HSE06 predicts that an As dangling bond backed by one As atom, one Ga atom and one In atom near the Al2O3 interface with the As-terminated (001) face of In0.5Ga0.5As (1.4 Å into the In0.5Ga0.5As from interface 2, the lower As-terminated (001) face of In0.5Ga0.5As against Al2O3, total charge 0, reaction: among the atoms of As• + H2S, a step that forms As-S) (remark: one path at one site in one model; the start was held apart, and is no minimum; not checked against measurements) has an EFS − EIS of -0.32 eV.
r²SCAN+rVV10 gives a vacant O site near the interface of SiO2 on both polar faces of GaN (3.0 Å into the amorphous SiO2 from interface 1, the Ga face, (0001), of GaN against SiO2, total charge 0, reaction: among the atoms of Si-Si + a free H atom, a step that breaks Ga-O and forms Si-H) (remark: one path at one site in one model; the start was held apart, and is no minimum; not checked against measurements) an EFS − EIS of -0.61 eV.
RPBE predicts that oxygen vacancy near the a-Al2O3/a-SiO2 interface (0.9 Å into the amorphous SiO2 from interface 1, total charge 0, reaction: Si-Si + H2O → Si-OH + H-Si) (remark: one path at one site in one model; an end point may not be fully relaxed; the path dips below its end; the products have a lower arrangement; not checked against measurements) has an EFS − EIS of 1.01 eV.
HISS predicts that a Si dangling bond (backed by three Si) near the interface of HfSiO4 on Si(001) (0.6 Å into the Si from interface 1, the upper (001) face of Si against HfSiO4, total charge 0, reaction: Si• + H2S → Si-SH + H) (remark: one path at one site in one model; the released atom ends up bonded, not free; an end point may not be fully relaxed; the path dips below its start; not checked against measurements) has an EFS − EIS of 0.38 eV.
r²SCAN+rVV10 gives a near-interface Si dangling bond backed by three O, SiO2 on Si(001) (3.1 Å into the amorphous SiO2 from interface 1, total charge 0, reaction: Si-Cl + H2O → Si-OH + HCl) (remark: one path at one site in one model; the reactants have a lower arrangement; the products have a lower arrangement; not checked against measurements) an EFS − EIS of -0.61 eV.
HSE06 predicts that an O vacancy near the interface of monoclinic HfO2(001) on amorphous SiO2 (2.2 Å into the amorphous SiO2 from interface 1, total charge 0, reaction: among the atoms of Si-Si + HCl, a step that breaks Si-Si and Cl-H and forms Hf-Cl, Hf-O, Si-Cl, Si-O and Si-H) (remark: one path at one site in one model; not checked against measurements) has an EFS − EIS of -2.16 eV.
HISS predicts that an N vacancy near the interface of Si3N4 on the polar faces of Al0.25Ga0.75N (2.3 Å into the amorphous Si3N4 from interface 2, the N face, (000-1), of Al0.25Ga0.75N against Si3N4, total charge +2, reaction: H in the N vacancy → the vacancy + H on a nearby anion) (remark: one path at one site in one model; not checked against measurements) has an EFS − EIS of 2.37 eV.
LC-ωPBE gives a Si dangling bond (backed by two Si and one Ge, a model of the Pb1 centre) near the interface of Si0.5Ge0.5(001)/SiO2 interface with Si0.5Ge0.5 pseudomorphically strained to Si (1.0 Å into the Si0.5Ge0.5 from interface 1, total charge 0, reaction: Si• + HCl → Si-Cl + H) (remark: one path at one site in one model; not checked against measurements) an EFS − EIS of 1.21 eV.
RPBE gives Ge dangling bond back-bonded to two Ge and one O near the HfO2/Ge(001) interface (0.4 Å into the Ge from interface 2, the lower (001) face of Ge against HfO2, total charge 0, reaction: among the atoms of Ge-H + HF, a step that breaks Ge-H, O-Hf, Hf-O, O-H and Hf-F and forms Ge-F, Hf-O and H-H) (remark: one path at one site in one model; an end point may not be fully relaxed; may include a change elsewhere in the stack; the path dips below its start; not checked against measurements) an EFS − EIS of 0.94 eV.
RPBE gives an O vacancy near the SiO2/Si0.75Ge0.25(001) interface, Si0.75Ge0.25 coherently strained to Si (0.9 Å into the Si0.75Ge0.25 from interface 1, total charge 0, reaction: Si-Si + HCl → Si-Cl + H-Si) (remark: one path at one site in one model; an end point may not be fully relaxed; not checked against measurements) an EFS − EIS of -0.85 eV.
RPBE gives a Ga dangling bond (backed by three N) near the interface of SiO2 on the polar faces of Al0.25Ga0.75N (0.6 Å into the Al0.25Ga0.75N from interface 1, the metal face, (0001), of Al0.25Ga0.75N against SiO2, total charge 0, reaction: among the atoms of Ga-H + NH3, a step that breaks Ga-H, Ga-O and N-H and forms Al-N, Al-H, Ga-O and H-H) (remark: one path at one site in one model; the H2 is bound to the site; not checked against measurements) an EFS − EIS of 0.90 eV.
r2SCAN gives a near-interface C dangling bond with three Si neighbours in SiO2 on the polar 4H-SiC surfaces (0.8 Å into the 4H-SiC from interface 2, the C face, (000-1), of 4H-SiC against SiO2, total charge 0, reaction: C-H + H2O → C-OH + H2) (remark: one path at one site in one model; not checked against measurements) an EFS − EIS of 2.32 eV.
RPBE predicts that a regular Si–O bond in the interfacial region of Si4O5N2 on Si(001) (1.4 Å into the amorphous Si4O5N2 from interface 1, total charge 0, reaction: among the atoms of Si-O + HF, a step that breaks F-H and forms Si-F and O-H) (remark: one path at one site in one model; not checked against measurements) has an EFS − EIS of 1.03 eV.
r²SCAN+rVV10 predicts that Ge dangling bond back-bonded to two Ge and one O near the GeO2/Ge(001) interface (0.9 Å into the Ge from interface 1, total charge 0, reaction: Ge-H + NH3 → Ge-NH2 + H2) (remark: one path at one site in one model; the bonds that change differ from those named; an end point may not be fully relaxed; may include a change elsewhere in the stack; the path dips below its start; not checked against measurements) has an EFS − EIS of -0.55 eV.
r²SCAN+rVV10 gives a regular Hf-O bond near the interface of HfO2 on Si(001) (1.7 Å into the amorphous HfO2 from interface 1, the upper (001) face of Si against HfO2, total charge 0, reaction: among the atoms of Hf-O + H2O, a step that breaks Si-O, Hf-O and O-H and forms Si-O, Si-O and O-H) (remark: one path at one site in one model; not checked against measurements) an EFS − EIS of 1.42 eV.